Calculated properties

| compound | space group | case | method | remark | result |
|---|---|---|---|---|---|
| low-density a-InGaZnO₄ (4.75 g/cm³) with interstitial F | - | site where it relaxes to a fluoride ion in the -1 charge state, F coordinated to Zn (1.93 Å) and In (2.25 Å), Fermi level at the CBM, relative to ½F₂ | DFT-HSE06 | a learned potential made the glass; not checked against measurements; one site in one model | ΔEf (charge -1) -3.76 eV |
| bare Rh(111) | - | surface Rh atom (bonded to 9 Rh, and to Ti of the adsorbate; level with the adsorbate-free surface's top heavy atom; one of 2 alike) beside the adsorbed product of the step TiCl3* → TiCl2* + Cl* (earlier: TiCl4 dissociates at its bond to Cl), coverage 1.01 per nm² | r2SCAN on r2SCAN+rVV10 geometries | the product may have lower forms | atoms-in-molecules (AIM) charge on Rh in the ground state -0.28 e; Bader charge of Rh with the core hole (hole charge included) -0.35 e; full span of initial-state Rh 3d5/2 XPS shifts within the set of like atoms (highest − lowest) 0.10 eV |
| an extra Cl atom in amorphous Ru80P20 | - | mean over cells | r2SCAN on a learned potential's geometries | a learned potential made the glass | average hop distance along the lowest-barrier percolating path 1.1 Å |
| bare amorphous HfO2 | - | Hf atom (in Cl3Hf; bonded to 3 Cl, and to 2 O of the surface) of reacted HfCl4 (split into Cl3Hf (on Hf and O) and Cl (on Hf)), coverage 0.84 per nm² | r2SCAN ΔSCF on r2SCAN+rVV10 geometries | its lab check passed, but had no case like this; one small patch, and a learned potential made the glass; other products may be lower; less sure for a transition metal in a compound | XPS chemical shift of Hf 4f7/2 from the substrate component 0.56 eV; initial-state component of the Hf 4f7/2 binding energy shift with respect to the substrate line 0.44 eV; ΔBE_final(Hf 4f7/2) vs. substrate peak 0.12 eV |
| β-Ga₂O₃ | C2/m, monoclinic | vacancy–titanium complex (V_{O}–Ti_{Ga}), 6 O around the Ga site (mean 2.00 Å) and 3 Ga around the O site (mean 1.87 Å), M = 0 μ_B for charge +1, 1 μ_B for charge 0 | DFT-HSE06 | the pair isn't bound at some charges | (+1/0) donor level above the valence band 3.32 eV; donor ionization energy (+1/0) 0.89 eV |
| amorphous InZnO_x (In/Zn = 5/1) | - | O atom (neighbours Zn at 1.99 Å (which has 4 O), In at 2.10 Å (5 O), In at 2.20 Å (5 O), In at 2.38 Å (5 O); 3.97 Å from the defect) at an O vacancy (charge +2; the missing O was bonded to 4 In; nearest metals In at 2.2 Å, In at 2.2 Å, In at 2.4 Å, In at 2.4 Å and In at 3.0 Å) | HSE06 on r2SCAN geometries | such values missed their lab check; a learned potential made the glass | ¹⁷O C_Q -1.86 MHz; η (EFG) 0.07 |
| amorphous InGaO_x (In/Ga = 1/1) | - | Ga atom (bonded to 4 O at 1.81 to 1.88 Å), melt-quench model no. 6, without defects | LAK on r2SCAN geometries | such values missed their lab check; a learned potential made the glass | C_Q(⁷¹Ga) -14.2 MHz |
| bare diamond(100), with symmetric dimers (2×1) | - | surface C atom (bonded to 3 C, and to Cl of the adsorbate; 0.1 Å above the adsorbate-free surface's top heavy atom) beside intact adsorbed HfCl4, coverage 0.99 per nm² | PBEsol ΔSCF on r2SCAN+rVV10 geometries | its lab check passed, but had no case like this; a lower magnetic state wasn't used | BE(C 1s) relative to E_vac of the surface prior to adsorption (single-line experimental calibration) 291.84 eV; XPS chemical shift of C 1s from the substrate component 0.78 eV |
| ZnO | P63mc | wurtzite structure, under a constant hydrostatic pressure of 8 GPa, in tension along [2-1-10], other stresses relaxed, stress and strain counted from the hydrostatic state | DFT-r2SCAN | - | Cauchy stress at 13.1% tensile strain 9.96 GPa; Cauchy stress at 13.8% tensile strain 10.0 GPa; Cauchy stress at 15% tensile strain 9.82 GPa; Cauchy stress at 17.5% tensile strain 7.21 GPa |
| 4H-SiC | P63mc | vacancy of C next to interstitial H, on the quasi-cubic site of C, net spin 1 μB at charge 0 and 0 μB at charge -1 | DD-r2SCAN | such barriers missed their lab check, and real ones can be far lower | classical electron-capture energy barrier from the crossing of the configuration-coordinate curves, initial charge 0 0.05 eV; Marcus activation energy for electron capture by the defect in charge state 0 0.03 eV |
| p(2×2)-O/Ir(111) (0.25 ML, fcc hollow) | - | C atom (bonded to 3 C and Ir) of intact adsorbed (1,5-cyclooctadiene)(ethylcyclopentadienyl)iridium, θ = 0.98 nm⁻² | RPBE ΔSCF on r2SCAN+rVV10 geometries | its lab check passed, but had no case like this | binding energy of the C 1s photoemission line (zero at the Fermi level, calibrated using one measured line) 285.05 eV |
| single Mo atom adsorbed on a two-monolayer pseudomorphic Mo film on Ru(0001) | - | - | r2SCAN+rVV10 | not checked against measurements; the search for paths was incomplete; a lower route may have been missed; the adatom is partly embedded, or the surface buckles under it; probably depends on the cell's size; the added element's arrangement is assumed | adatom migration barrier for hopping in the most favourable direction 0.430 eV |
| surface reaction MoBr₂(ads) + H(ads) → MoBr(ads) + HBr(ads) on Si-terminated hexagonal MoSi₂(101̄1) | - | - | r2SCAN+rVV10//rev-vdW-DF2 | this method puts whole depositions too far uphill | ΔEr (each adsorbed species calculated separately) 1.49 eV |
| amorphous GaZnO_x (Ga/Zn = 1/1) | - | O atom (bonded to 2 Ga and 1 Zn; 2.55 Å from the defect) at interstitial H (charge +1; as a hydroxyl; nearest metals Zn at 2.3 Å, Zn at 2.4 Å, Zn at 2.4 Å, Zn at 2.6 Å and Ga at 3.6 Å) | DFT-r2SCAN | such values missed their lab check; a learned potential made the glass | ¹⁷O C_Q 5.24 MHz; η (EFG) 0.82 |
| gas-phase conversion of TiH₃I to TiH₄ via protonolysis by H₂ with release of HI | - | - | collision-limit rate theory on CCSD(T)//ωB97X-D3(BJ) | the same calculation in ωB97M-V missed its lab check on rates; no saddle was found, and the real rate may be far lower | log10 of the upper-bound bimolecular rate constant in cm³/(molecule·s) at 100 °C (high-pressure limit) -36.6; log10 of the upper-bound bimolecular rate constant in cm³/(molecule·s) at 200 °C (high-pressure limit) -30.8; log10 of the upper-bound bimolecular rate constant in cm³/(molecule·s) at 300 °C (high-pressure limit) -27.0; log10 of the upper-bound bimolecular rate constant in cm³/(molecule·s) at 400 °C (high-pressure limit) -24.3 |
| additional aluminum atom in the amorphous GeSe matrix | - | defect charge +2, ensemble average over cells | DFT-r2SCAN | a learned potential made the glass; charge or spin leaves the guest in some cells | Bader net charge qB of Al at the initial site of the migration path 2.20 e; N↑ − N↓ in the initial state of migration 1 μB; nearest-neighbour distance of Al in the initial state of migration 2.34 Å; strain energy of the glass in the initial state of migration 2.33 eV |
| amorphous ZrO2 on amorphous SiO2 | - | Si atom (bonded to 4 O at 1.57 to 1.73 Å; 2.2 Å from the defect's centre; 1.5 Å into the amorphous SiO2 from the interface) at an O vacancy (charge +2; 3.1 Å into the amorphous SiO2 from the interface) in a stack | HSE06 ΔSCF | atoms' shifts narrowly missed their lab check; one small model of the interface; the frozen core made Si's shifts 12% too large in test molecules; not converged with the cell's size | Si 2p chemical shift from the average binding energy in the bulk-like region of the amorphous SiO₂ in the absence of the defect 0.61 eV |
| monoclinic ZrO2 | P21/c | Pb on Zr's site, charge -1, spin 1/2, about C1 symmetry, nucleus: O with 2 Zr at 2.00 to 2.10 Å and 1 Pb at 2.19 Å, 2.19 Å from the atom with the most spin | DFT-HSE06 | this charge is never the stable one | oxygen-17 hyperfine interaction tensor eigenvalue closest to zero -47.7 MHz; intermediate-magnitude principal value of the ¹⁷O hyperfine tensor -48.0 MHz; largest-magnitude principal value of the ¹⁷O hyperfine tensor -92.9 MHz; core contribution to the ¹⁷O Fermi contact term 12.0 MHz |
| clean (110) surface of Ta | - | reaction Cl* + SiMe3* → SiMe3Cl (ligand's removal by a reducing agent's fragment; following SiMe3Cl → SiMe3* + Cl*; the grafted Si is bonded to three Ta of the surface), slab model with a 1.23 nm² lateral cell | r2SCAN+rVV10 | - | TS distance between the Si and Cl atoms that become bonded 2.50 Å; length of the shortest of 3 scissile Si–Ta bonds in the TS geometry 3.60 Å; length of the longest of 3 scissile Si–Ta bonds in the TS geometry 4.57 Å; length of the shortest of 3 scissile Cl–Ta bonds in the TS geometry 2.61 Å; length of the longest of 3 scissile Cl–Ta bonds in the TS geometry 3.53 Å; transition-state interatomic distance of the C–Ta bond broken in the reaction, smaller of two values 3.93 Å |
| bare Mo(110) slab | - | C atom (bonded to H, 2 C and Co; one of 3 alike) of intact adsorbed CoCp2, θ = 0.89 nm⁻² | r2SCAN ΔSCF on r2SCAN+rVV10 geometries | its lab check passed, but had no case like this; partly dissociated, with a bond stretched by over 18% | binding energy of the C 1s photoemission line (zero at the Fermi level, calibrated using one measured line) 284.04 eV |
| amorphous In-Zn oxide (In:Zn = 1:2) | - | H atom (neighbours Zn at 1.60 Å (which has 3 O), In at 2.19 Å (6 O); nearest O at 2.52 and 2.61 Å) at interstitial H (charge -1; as H on metal; nearest metals Zn at 1.6 Å, In at 2.2 Å, Zn at 2.4 Å, In at 3.1 Å and Zn at 3.1 Å) | HSE06 on r2SCAN geometries | such values missed their lab check, which had only other elements; a learned potential made the glass; usually not the lowest form at this charge | ²H quadrupole coupling constant C_Q 0.070 MHz; η (EFG) 0.02 |
| B/P co-doped amorphous silica (3 B and 2 P per 14 Si, Si₂₈B₆P₄O₇₅ supercell) | - | reaction P-O + HBr → P-Br + H-O of one molecule with one P-O bond, at one 1.58 Å bond picked for a low transition state and for a low product, with the attacked P bonded to 4 O, and the leaving O to 1 P and 1 Si at an angle of 137° to the bond, in the product | r2SCAN+rVV10 | the glass is a bond-switching model | distance between the attacked P and the leaving O 3.13 Å; P···Br separation of the attacked centre and the guest molecule's Br 2.18 Å; interatomic distance between the reacting molecule's Br and the migrating H 4.56 Å; r(leaving O···transferred H) 0.98 Å |
| the gas-phase protolysis Cu(hfac)(cod) + HCl → Cu(cod)Cl + Hhfac | - | Hhfac: hexafluoroacetylacetone (enol), cod: 1,5-cyclooctadiene, hfac: hexafluoroacetylacetonate | ωB97X-D3(BJ) | - | r(Cu–Cl) for the bond formed in the first product 2.12 Å; Mayer bond order (MBO) of the newly formed Cu–Cl bond in the first product 0.95; Hirshfeld stockholder charge on the first product's copper atom 0.32 e; r(H–O) for the bond formed in the second product 0.99 Å; Mayer bond order between the newly bonded H and O atoms in the second product 0.88 |
| OsSi | Pm-3m | free-standing 0.47 nm diameter [100] nanowire, 4 atoms per repeat, as Os2Si2, 300 K, current along the wire | RPBE on rescaled r2SCAN geometries | not checked against measurements; run without spin, though it may be magnetic | ballistic conductance Gb with EF shifted by -0.2 eV 3.01 G₀; ballistic conductance Gb with EF shifted by -0.1 eV 3.23 G₀; ballistic conductance Gb with EF shifted by +0.1 eV 3.99 G₀; ballistic conductance Gb with EF shifted by +0.2 eV 4.02 G₀ |